{"formula": "ferroelectric o-phase (Pca21) Hf0.5Zr0.5O2 (111) layer between two grounded Ru (0001) contacts", "case": "cation-ordered monodomain film of 6 cation layers, hcp Ru strained to the film lattice, sharp interfaces, P relative to cubic fluorite, top interface with 1/2 excess O per terminal cation, P toward the top electrode", "xc": "TASK on r2SCAN+rVV10 geometries", "remark": "not checked against measurements", "internal electric field along the film normal (positive along the polarization) [MV/cm]": 4.1}
{"formula": "metal–ferroelectric–metal stack (P4mm BaTiO3 (001) film, NiAl (001) electrodes with Ni termination, short-circuited)", "case": "16 cation planes thick, ending in TiO2 below and BaO above, CsCl-type NiAl strained to fit the film, abrupt single-domain model, polarized toward the top interface, reached by spontaneous reversal from the opposite polarity", "xc": "LDA on r2SCAN+rVV10 geometries", "remark": "not checked against measurements; a band edge is near the Fermi level in r2SCAN+rVV10, so carriers may spill into the film", "internal electric field along the film normal (positive along the polarization) [MV/cm]": -0.4}
{"formula": "short-circuited TiN(111)/Ga0.67Sc0.33N(0001)/TiN(111) capacitor with a wurtzite film and N-terminated electrodes", "case": "8 cation layers thick, ordered alloy with minority cations in zigzag chains, rock-salt TiN strained to match the film, abrupt interfaces, single domain", "xc": "RPBE on r2SCAN+rVV10 geometries", "remark": "not checked against measurements", "internal electric field along the film normal (positive along the polarization) [MV/cm]": -3.1}
{"formula": "a shorted capacitor of polar (Pca21) Hf0.5Zr0.5O2 (001) between W(110) electrodes", "case": "8 cation planes thick, ordered alloy, bcc W strained to fit the film, abrupt single-domain model, polarization counted from cubic fluorite, with 1/2 O removed and 1/2 N added for each outermost cation at its top interface, polarized away from the top interface", "xc": "TASK on r2SCAN+rVV10 geometries", "remark": "not checked against measurements", "internal electric field along the film normal (positive along the polarization) [MV/cm]": 1.6}
{"formula": "(001)-oriented SrVO3/P4mm-BaTiO3/SrVO3 heterostructure with VO2-terminated electrodes under short-circuit boundary conditions", "case": "ferroelectric thickness 17 cation layers, BaO terminal planes, cubic perovskite SrVO3 contacts strained to match the film, ideally abrupt interfaces, one domain", "xc": "LDA on r2SCAN+rVV10 geometries", "remark": "not checked against measurements; carriers spilled into the film in r2SCAN+rVV10, so barriers and fields reflect a pinned band edge, not the interface", "internal electric field along the film normal (positive along the polarization) [MV/cm]": -1.7}
{"formula": "(001)-oriented SrRuO3/P4mm-BaTiO3/SrRuO3 heterostructure with SrO-terminated electrodes under short-circuit boundary conditions", "case": "TiO2-terminated film of 17 cation planes under -2% biaxial strain, cubic perovskite SrRuO3 electrodes coherently strained to the film, sharp interfaces, monodomain", "xc": "LDA on r2SCAN+rVV10 geometries", "remark": "not checked against measurements; sensitive to spin; a band edge is near the Fermi level in r2SCAN+rVV10, so carriers may spill into the film", "internal electric field along the film normal (positive along the polarization) [MV/cm]": -3.3}
{"formula": "short-circuited Pt(111)/wurtzite Al0.86Sc0.14N(0001)/Pt(111) capacitor", "case": "sharp-interface monodomain model, 8 cation planes, ordered supercell with zigzag minority-cation chains, Pt (fcc, Fm-3m) strained to the film's in-plane cell", "xc": "LDA on r2SCAN+rVV10 geometries", "remark": "not checked against measurements", "internal electric field along the film normal (positive along the polarization) [MV/cm]": 1.0}
{"formula": "a shorted capacitor of wurtzite Al0.67Sc0.33N (0001) between Hf-ended HfN(111) electrodes", "case": "8 cation planes thick, ordered alloy with zigzag chains of the rarer cation, rock-salt HfN strained to fit the film, abrupt single-domain model", "xc": "PBEsol on r2SCAN+rVV10 geometries", "remark": "not checked against measurements; a band edge is near the Fermi level in r2SCAN+rVV10, so carriers may spill into the film", "internal electric field along the film normal (positive along the polarization) [MV/cm]": -2.3}
{"formula": "short-circuited CoSi2(111)/Al0.67Sc0.33N(0001)/CoSi2(111) capacitor with a wurtzite film and Si-terminated electrodes", "case": "8 cation planes thick, ordered alloy with zigzag chains of the rarer cation, fluorite-type CoSi2 strained to fit the film, abrupt single-domain model", "xc": "r2SCAN+rVV10", "remark": "not checked against measurements; an electrode reconstructed", "internal electric field along the film normal (positive along the polarization) [MV/cm]": 1.0}
{"formula": "a shorted capacitor of wurtzite Al0.67Sc0.33N (0001) between N-ended WN(0001) electrodes", "case": "8 cation planes thick, ordered alloy with zigzag chains of the rarer cation, NiAs-type WN strained to fit the film, abrupt single-domain model", "xc": "TASK on r2SCAN+rVV10 geometries", "remark": "not checked against measurements; an electrode reconstructed; a band edge is near the Fermi level in r2SCAN+rVV10, so carriers may spill into the film", "internal electric field along the film normal (positive along the polarization) [MV/cm]": 2.6}
{"formula": "short-circuited TiN(111)/Zn0.67Mg0.33O(0001)/TiN(111) capacitor with a wurtzite film and N-terminated electrodes", "case": "8 cation layers thick, ordered alloy with minority cations in zigzag chains, rock-salt TiN strained to match the film, abrupt interfaces, single domain", "xc": "r2SCAN+rVV10", "remark": "not checked against measurements; the electrode is strained by up to 6.1%; an electrode reconstructed; a band edge is near the Fermi level in r2SCAN+rVV10, so carriers may spill into the film", "internal electric field along the film normal (positive along the polarization) [MV/cm]": 4.6}
{"formula": "a shorted capacitor of polar (Pca21) Hf0.5Zr0.5O2 (001) between Mo(110) electrodes", "case": "8 cation planes thick, ordered alloy, bcc Mo strained to fit the film, abrupt single-domain model, polarization counted from cubic fluorite, with 1/2 H added for each outermost cation at its top interface, polarized toward the top interface", "xc": "LDA on r2SCAN+rVV10 geometries", "remark": "not checked against measurements", "internal electric field along the film normal (positive along the polarization) [MV/cm]": 0.6}
{"formula": "a shorted capacitor of wurtzite GaN (0001) between N-ended TaN(111) electrodes", "case": "8 cation planes thick, rock-salt TaN strained to fit the film, abrupt single-domain model", "xc": "LDA on r2SCAN+rVV10 geometries", "remark": "not checked against measurements; an electrode reconstructed", "internal electric field along the film normal (positive along the polarization) [MV/cm]": -1.6}
{"formula": "short-circuited TiN(111)/AlN(0001)/TiN(111) capacitor with a wurtzite film and N-terminated electrodes", "case": "8-cation-layer monodomain film, abrupt interfaces, NaCl-type TiN strained to match", "xc": "LDA on r2SCAN+rVV10 geometries", "remark": "not checked against measurements; an electrode reconstructed; sensitive to the k-mesh", "internal electric field along the film normal (positive along the polarization) [MV/cm]": 2.1}
{"formula": "metal–ferroelectric–metal stack (P4mm PbTiO3 (001) film, CoAl (001) electrodes with Co termination, short-circuited)", "case": "single-domain PbO-terminated slab, 17 cation layers thick, CsCl-type CoAl constrained to the slab's in-plane lattice, abrupt contacts", "xc": "LDA on r2SCAN+rVV10 geometries", "remark": "not checked against measurements; sensitive to spin; carriers spilled into the film in r2SCAN+rVV10, so barriers and fields reflect a pinned band edge, not the interface", "internal electric field along the film normal (positive along the polarization) [MV/cm]": -2.2}
{"formula": "metal-ferroelectric-metal stack of (001)-oriented P4mm BaTiO3 and Pt(001) electrodes at zero bias", "case": "BaO-terminated film of 17 cation planes under -2% biaxial strain, fcc Pt electrodes coherently strained to the film, sharp interfaces, monodomain", "xc": "RPBE on r2SCAN+rVV10 geometries", "remark": "not checked against measurements", "internal electric field along the film normal (positive along the polarization) [MV/cm]": 1.2}